Calculated properties

Compound  Symmetry  System  Method  Result
chalcopyrite LiInTe2  I-42d  +4.5% biaxial strain in the (001) plane, other dimensions held  PBEsol  E_strained − E_unstrained 19.29 meV per atom; average in-plane stress (tensile positive) 1.844 GPa
TiAl2  Cmmm  +2.4% uniaxial strain along [100]  r²SCAN+rVV10  electronic density of states near the Fermi level (within about 0.2 eV) 0.428 states/eV per atom